orthorhombic KTl [No. 64]
functional: DFT (r2SCAN)
nearest neighbours (Tl–Tl): 3.07 Å
nearest neighbours (K–Tl): 3.63 Å

SmScO3 [Pnma]
functional: DFT (r2SCAN)
electron density of states mass: 3.3 m_e
effective density of conduction states at 300 K: 1.5e+20 per cm³
distance to the next conduction band: 0.01 eV
hole mass: 1.9 m_e
hole density of states mass: 2.6 m_e
effective density of valence states at 300 K: 1.1e+20 per cm³